First-principles data

## Ti4TaV3Mn2 in No. 38
BLYP results
density of states within about 0.4 eV of the Fermi energy: 1.480 states/eV per atom

## IrO2 in P42/mnm, -2.4% biaxial strain in the (110) plane
r2SCAN meta-GGA results
lattice strain perpendicular to the (110) planes: 1.404 %